compound & space group & system & functional & remark & r_min(Mn–Ge), charge state q = -2 [Å] & Mn off-site displacement, q = -2 [Å] \\
\hline
zinc-blende GeSi & F-43m & Mn on Si's site & DD-RSH-CAM & this charge state isn't settled & 2.45 & 0.12 \\